Calculated properties

Task: estimate the r2SCAN+rVV10 result for Tl2SeBr2Cl4 (I4/m).
Answer: elastic constant C11 40.4 GPa, elastic constant C12 10.2 GPa, elastic constant C13 18.2 GPa, elastic constant C33 29.3 GPa, elastic constant C44 11.2 GPa and elastic constant C66 6.2 GPa

Task: estimate the r2SCAN result for As2BaCuO7 (P21/c).
Answer: elastic constant C46 -11.8 GPa

Task: estimate the r2SCAN+rVV10 result for As2Rb2Si (Ibam).
Answer: elastic constant C44 1.9 GPa, elastic constant C55 11.1 GPa and elastic constant C66 7.7 GPa

Task: estimate the r2SCAN result for InNi6Te2 (I4mm).
Answer: elastic constant C11 178 GPa, elastic constant C12 81.6 GPa, elastic constant C13 95.9 GPa, elastic constant C33 170 GPa, elastic constant C44 62.3 GPa and elastic constant C66 59.6 GPa

Task: estimate the r2SCAN result for CeLi8O6 (R-3).
Answer: elastic constant C15 -19.2 GPa

Task: estimate the r2SCAN result for C2Sc4SnTe (P-6m2).
Answer: elastic constant C11 186 GPa, elastic constant C12 57.4 GPa, elastic constant C13 60.4 GPa, elastic constant C33 192 GPa and elastic constant C44 64.8 GPa

Task: estimate the r2SCAN+rVV10 result for La4SbAsS2 (P2/m).
Answer: elastic constant C46 23.2 GPa

Task: estimate the r2SCAN result for CaO4Sb2 (P42/mbc).
Answer: elastic constant C11 48.4 GPa, elastic constant C12 45.9 GPa, elastic constant C13 19.5 GPa, elastic constant C33 96.4 GPa, elastic constant C44 19.0 GPa and elastic constant C66 46.0 GPa